{"compound": "cobalt nickel silicide (Co3NiSi8)", "space_group": "Pm-3m, cubic", "system": "dilute solid solution of phosphorus", "method": "r2SCAN", "heat of solution of P [eV]": -0.14, "heat of solution of P at saturation [eV]": 0.32, "change of volume by one atom of P [Å³]": -0.9}
{"compound": "dicalcium lead tetraoxide", "space_group": "Pbam, orthorhombic", "system": "neutral vacant Pb site", "method": "r2SCAN", "change of the net moment by a vacancy [μB]": 0.00}